## Si(OSiH₃)₂F–OSiH₃ + H₃O⁺(aq) (Si–O acid hydrolysis, SiO₂ cluster model), associative attack at 1 molar etchant, with 3 more water molecules included explicitly
r2SCAN-D4/SMD//B3LYP-D4 results
remark: this method missed its lab check; the change with temperature is unreliable; probably too high, as the hydronium must stay beside the bond
log10 of the Eyring rate per bond in s⁻¹ (80 °C, 1 mol/L of etchant): -3.8
log10 of the Eyring rate per bond in s⁻¹ (160 °C, 1 mol/L of etchant): -2.5